DFT results

- bilayer of H-WSTe (Te-W-S from the bottom) on H-WSTe (S-W-Te from the bottom) sliding from AbA BcB to AbA CaC stacking, site letters run upward through the stack, cations lowercase and anions uppercase: optB86b-vdW (remark: the same calculation in r2SCAN+rVV10 missed its lab check; sensitive to the choice of valence shells) Frenkel–Kontorova soliton width for a shear wall 4.41 nm
- MoSSe homobilayer with atomic sequence Se-Mo-S-S-Mo-Se from the bottom, on the sliding pathway from AbA BcB to AbA CaC, biaxial strain of +2%, stacking sequence read from the bottom up, capital letters denote anions: rev-vdW-DF2 (remark: the same calculation in r2SCAN+rVV10 missed its lab check; sensitive to the choice of valence shells) Frenkel–Kontorova soliton width for a shear wall 3.42 nm